Computed values

compound; symmetry; system; experiment; functional; remark; result
AlMnSi; P4/nmm; (100) facet, 9.5 Å thick; -; PBEsol; -; calculated band gap 0.0 eV
Mg5MnS6; C2/m; -; -; PBEsol; -; formation energy -1.3 eV per atom
NV; I41md; (110) facet, 7.5 Å thick; -; HISS; -; calculated smallest direct gap 1.352 eV
Ba2O6SnTi; Fm-3m; titanium-site gallium (Ga_Ti), 1/4 substitution; -; HSE06; -; "calculated largest gap near EF 4.087 eV; calculated energy gap between occupied and unoccupied states 0.000 eV"
TiMo2Ga2; P4/mbm; (101) surface, 9.1 Å film; -; HSE06; doubtful: it includes the strain energy of another functional's geometry; surface energy 2.5 J m-2
ScNi5Al4; P4/mmm; -; -; PET-OMat-S (machine-learned potential); -; "isotropic shear modulus μ (Hill approximation) 62.33 GPa; Young's modulus (Voigt–Reuss–Hill average) 163.2 GPa; C11 178.4 GPa; C12 125.4 GPa; C13 116.3 GPa; C33 210.6 GPa"
AlAu2; -; (001) slab, around 11 angstroms thick, outermost gold swapped out for silver; -; WC+SOC; -; electronic density of states near the Fermi level (within about 0.2 eV) 0.260 states/eV per atom
CoIrScTi; F-43m; -; -; r²SCAN; -; "electronic density of states near the Fermi level (within about 0.4 eV) 0.420 states/eV per atom; degree of spin polarisation around EF 57.51 %; largest on-site spin moment 1.519 μ_B"
As2S6Sr; P-31m; -; -; rVV10; doubtful: it includes the strain energy of another functional's geometry; formation energy -0.4 eV per atom
fischesserite (Ag3AuSe2); -; gold-site lead (Pb_Au), 1/4 substitution; -; r²SCAN; -; "a-axis length 10.21 Å; ⟨d⟩ from the doped site to its 2 NNs 3.046 Å; relative variation of the volume per atom 3.603 %"
AuRh2Y4; R-3m; (10-11) facet, 4.1 Å thick; -; PBEsol; -; surface energy 1.1 J m-2
AlBiO3; -; (001) slab, approximately 10 Å thick, indexed in the ordered unit cell, with Y on the outermost Bi sites; -; PBEsol; -; ionisation energy 5.7 eV
Pd2YZn4; P42/mnm; -; -; HSE06; doubtful: it includes the strain energy of another functional's geometry; formation energy -0.6 eV per atom
ordered In0.875Ga0.125As0.125Sb0.875; Cm; neutral antimony vacancy (V_Sb) (site 5 of 7), calculated in a cell of 48 atoms; -; optPBE-vdW; -; calculated energy gap between occupied and unoccupied states 0.000 eV
Ca2GaGeAs; P21/m; -; -; r²SCAN; -; "a-axis length 7.363 Å; b lattice parameter 4.141 Å; lattice constant c 8.931 Å"
BaCuBi; P-6m2; (11-20) surface, 11.6 Å film; -; HISS; -; calculated smallest direct gap 0.646 eV
Mn2N; P-31m; -; Mn2N (orthorhombic, Pbcn): ordered moment = 1.6 μB (for Mn, 120 K); HSE06; -; "electronic density of states near the Fermi level (within about 0.4 eV) 0.363 states/eV per atom; degree of spin polarisation around EF -17.02 %; largest on-site spin moment 2.805 μ_B"
CoCr2; I4/mmm; cobalt-site manganese (Mn_Co), 1/9 substitution; -; LDA; doubtful; net magnetic moment of the simulation cell (spin only) 0.020 μ_B
NbTi2Zn; I4/mmm; (100) facet, 5.9 Å thick; -; r²SCAN; -; electronic density of states near the Fermi level (within about 0.2 eV) 1.193 states/eV per atom
GeSc4Te3; Cmmm; tellurium-site iodine (I_Te) (site 2 of 2), 1/12 substitution; -; r²SCAN; -; substitutional energy 1.2 eV
Ag4SnSe5; -; (001) film, about 8 Å thick; -; PBEsol; -; "a-axis length 8.697 Å; ⟨dNN⟩ 2.650 Å; height difference Δz between the highest and lowest atoms 5.492 Å"
Bi4Cd3Cu4Sn; P-43m; -; -; MS-PBEl; -; formation energy 0.1 eV per atom
Na4NiTeO6; P-1; neutral Ni vacancy, 48-atom cell; -; MVS; -; "net magnetic moment of the simulation cell (spin only) 6 μ_B; largest on-site spin moment 1.851 μ_B"
FNa3Te; Pm-3m; tellurium-site sulfur (S_Te), 1/8 substitution; -; r2SCAN+D4; doubtful: it includes the strain energy of another functional's geometry; substitutional energy -0.2 eV